Calculated properties

Y2Pt3AuAl4 (P-4m2), neutral Al vacancy (site 1 of 3), 30-atom cell
functional: PBEsol
density of electronic states g(E) within roughly 0.4 eV on either side of the Fermi level: 0.576 states/eV per atom

Cl₆MgV₂ (C2/m), 2D sheet, 2 layers
functional: HSE12
remark: not the ground state
ionization energy: 6.9 eV

CoMoTi₂ (P4/mmm), Ni_{Co}, 1 in 8
functional: r2SCAN
length of lattice vector a: 4.327 angstrom
length of lattice vector c: 3.081 angstrom
mean dopant-site bond length (CN = 8): 2.680 angstrom
change in average atomic volume: 0.101 %

IrMoO₅ (Amm2), vanadium-on-Mo substitution, 1 in 4
functional: r2SCAN
length of lattice vector a: 3.722 angstrom
lattice constant b: 3.884 angstrom
length of lattice vector c: 12.32 angstrom
mean dopant-site bond length (CN = 6): 1.907 angstrom
change in average atomic volume: -1.636 %

Ge₄Sc₃ (Cmcm), V_{Ge} (q = 0) (next to 2 Ge and 7 Sc), 42-atom cell
functional: HISS
density of electronic states g(E) within roughly 0.4 eV on either side of the Fermi level: 0.305 states/eV per atom

Al₄BaCaO₈ (Pm)
functional: HSE06
atomic volume: 11 Å³ per atom

BaCaMgZn (F4̄3m), Ca_{Mg} (q = 0), 32-atom cell, from the pure elements
functional: optB88-vdW
remark: doubtful: it includes the strain energy of another functional's geometry
formation energy: 0.7 eV

Au₄CsRb₃(101̄0) slab (R3̄m), 8.3 Å film
functional: AM05
remark: doubtful: it includes the strain energy of another functional's geometry
surface energy γ: 0.3 J/m^2

Al₂B₂Fe₃(110) slab (Cmmm), 11.4 Å film
functional: HISS
remark: doubtful: it includes the strain energy of another functional's geometry
surface energy γ: 2.0 J/m^2

Ni₄PtSc₅(101) slab (P4/mmm), 9.3 Å film
functional: HSE06
calculated E_gap: 0.0 eV

AuSn₂Sr (Cmcm)
functional: r2SCAN
formation energy from the elements: -0.6 eV atom⁻¹

MgP₂Zn₂(112̄0) slab (P3̄m1), 3.9 Å film
functional: TASK
calculated E_gap: 2.6 eV

Ge₂Ni₂Zr (I4/mmm)
functional: HSE06
remark: doubtful: it includes the strain energy of another functional's geometry
formation energy from the elements: -0.6 eV atom⁻¹

alpha-ditantalum carbide (P3̄m1)
functional: PBEsol+SOC
density of electronic states g(E) within roughly 0.4 eV on either side of the Fermi level: 0.270 states/eV per atom

Cd₂Hg₄Se₃Te₃ (Cm)
functional: HSE12s
calculated maximum gap around the Fermi energy: 0.388 eV
calculated HOMO-LUMO energy gap ΔE_HL: 0.388 eV

Pd5AuIn6 (P2/m), neutral C interstitial, 24-atom cell
functional: PBEsol
density of electronic states g(E) within roughly 0.4 eV on either side of the Fermi level: 0.287 states/eV per atom

CuGaPt₄(100) slab (C2/m), 16.5 Å film
functional: PET-MAD-S 1.6 (machine-learned potential)
surface energy γ: 1.7 J/m^2

AuCa₂Sr (P4mm), Au_{Ca} (q = 0) (next to 4 Au, 8 Ca and 1 Sr), 32-atom cell, from the pure elements
functional: HSE06
remark: doubtful: it includes the strain energy of another functional's geometry
formation energy: -0.2 eV

Sb₃ScTeY₃ (Amm2)
functional: PBEsol
formation energy from the elements: -1.2 eV atom⁻¹

AlAu₃Mn₂(110) slab (P4mm), 7.1 Å film
functional: HSE06
density of electronic states g(E) within roughly 0.2 eV on either side of the Fermi level: 0.297 states/eV per atom
maximum spin magnetic moment on a single atom: 4.513 μ_B

Cu2ZnSiS4 (Pmn21), Cd substituting for Zn, 1 in 4
functional: HSE06
calculated maximum gap around the Fermi energy: 2.561 eV
calculated HOMO-LUMO energy gap ΔE_HL: 2.561 eV
experimental value: undoped Cu2ZnSiS4 (orthorhombic, wurtzite-derived, Pmn21): band gap 3.25 eV

zinc-blende beryllium polonide(110) slab, 12.3 Å film
functional: HISS+SOC
calculated E_gap: 1.5 eV

Nb6CP2 (C2/m), neutral Nb vacancy (3-fold site), 27-atom cell
functional: PBEsol
density of electronic states g(E) within roughly 0.4 eV on either side of the Fermi level: 0.528 states/eV per atom

Fr4OCl2 (I4/mmm), (100) surface, 11.6 Å film
functional: r2SCAN
E_vac − E_CBM: 1.1 eV